Simulation summary

Formula  Case  Theory  Remark  Result
the reaction Ru(acac)(CO)2* → Ru(acac)(CO)* + CO* on Ru(10-15)  acac: acetylacetonate  harmonic transition-state theory on RPBE//rev-vdW-DF2  the barrier may be too low, as DFT didn't follow the whole path  log10 of the forward rate constant in s⁻¹ (200 °C) 4.4; log10 of the forward rate constant in s⁻¹ (300 °C) 5.6; log10 of the forward rate constant in s⁻¹ (400 °C) 6.4; log10 of the backward rate constant in s⁻¹ (300 °C, per site at unit coverages) 3.8
clean (2 × 1) Si(001) surface  band of the Si-Sn stretch of SnH3 bonded to Si (mixed with the motion of the slab's own bonds; one mode per cell) at the reacting site after the step SnH4(g) → SnH3* + H* (at the two atoms of one dimer (bare Si and bare Si)), cell area 2.4 nm²  PBEsol  the product may have lower forms  mean length of the stretching bonds 2.569 Å